DFT results

| Compound | Case | Theory | Enthalpy of mixing from the two-dimensional end members Sn₂SSe and Pb₂SSe of the same structure type [meV/atom] |
|---|---|---|---|
| Sn₃PbS₂Se₂ | nanosheet | GGA-PBEsol | 6.387 |